B1 InAs (001) surface, 11.5 Å film by PBE → work function 4.50 eV [measured: InAs (zincblende, F-43m): work function = 4.55 eV]
NbSbF (11-20) surface [R3m, no. 160], 6.1 Å film by PBEsol → work function 4.55 eV
NiPt2Te3, (100) surface slab, about 8 Å thick (on the ordered crystal's own axes), with Se for the outermost Te by PBEsol → work function 4.94 eV
CsCl-type LiPd [Pm-3m], (110) surface, 6.2 Å film by revPBE → work function 3.84 eV
ZrPtS2Se2, I substituting for S (next to 1 Pt and 2 Zr) in a sheet, 25% I by PBEsol (remark: doubtful) → work function 5.26 eV
L10 CuNi [P4/mmm], (110) surface, 15.7 Å film by rev-vdW-DF2 → work function 5.16 eV
SnCuO2 [P4mm, no. 99], atomically thin sheet, 2 layers by PBE+D3(BJ) → work function 5.12 eV
Ni2AsBi [P-6m2], (11-20) surface, 3.8 Å film by PBE → work function 4.09 eV
δ-TiH2 (110) surface, 4.6 Å film by PBEsol → work function 3.32 eV
ordered W0.5Mo0.5 (001) surface [Imma, no. 74], 4.5 Å film by PBEsol → work function 4.63 eV
MnP-type PdSi [Pnma], (100) surface, 13.9 Å film by WC → work function 4.86 eV
epsilon-FeSi (001) surface [P213, no. 198], 11.1 Å film by PBE (remark: doubtful) → work function 4.63 eV